First-principles data

crystal  case  theory  result
TS of the ligand exchange TiCl4(g) + Al(C2H5)3(g) → Ti(C2H5)Cl3(g) + Al(C2H5)2Cl(g)  singlet pathway, elementary step 1 of 2  ωB97X-D3(BJ)  imaginary frequency magnitude 60 cm^-1; sum of Hirshfeld atomic charges Σq over the fragment from reactant 1 0.19 e
transition state of the gas-phase abstraction Rh(C2H4)2(acac) + H → Rh(CH3C(O)CHC(CH2)O)(C2H4)2 + H2  doublet path; acac: acetylacetonate  ωB97X-D3(BJ)  imaginary frequency magnitude 1484 cm^-1; sum of Hirshfeld atomic charges Σq over the fragment from reactant 1 0.01 e; net spin population on the first reactant fragment 0.55
activated complex of the gas-phase reaction in which Si2H6 silylates MoF6 to yield Mo(SiH3)F5 and SiH3F  reaction path with spin multiplicity 1  ωB97X-D3(BJ)  imaginary frequency magnitude 250 cm^-1; additional inter-reactant Mo–Si bond distance 3.03 Å; Mayer bond order (MBO) of the additional Mo–Si bond linking the reactants 0.35; sum of Hirshfeld atomic charges Σq over the fragment from reactant 1 -0.09 e
transition state of the gas-phase oxidative addition Rh(acac) + SiH2Cl2 → Rh(SiH2Cl)(acac)Cl  singlet path, step 2 of 2; acac: acetylacetonate  ωB97X-D3(BJ)  imaginary frequency magnitude 121 cm^-1; additional inter-reactant Rh–Cl bond distance 2.47 Å; Mayer bond order (MBO) of the additional Rh–Cl bond linking the reactants 0.43; sum of Hirshfeld atomic charges Σq over the fragment from reactant 1 0.12 e